First-principles data

TASK on r2SCAN geometries gives crystalline InGaZnO4 (R3m) at a substitutional Ge doping level of 3.1×10²¹/cm³ (Ga-site fraction 25%) (crystalline, separate Ga and Zn layers, periodic dopants (q = 0), undoped r2SCAN cell, w/o SOC) (remark: not checked against measurements) a number of free electrons per dopant atom of 1. rev-vdW-DF2 gives the surface reaction RhCl(PF3)2(ads) + AlH2(ads) → Rh(PF3)2(ads) + AlH2Cl(ads) on Rh(111) (remark: this method puts whole depositions too far uphill; a bond is so stretched that an adsorbate may be little more than its pieces) a reaction energy with each species adsorbed separately of -0.67 eV.